Computed values

According to PBE, SnGe (P63mc, hexagonal) has a volume of 30 Å³ per atom.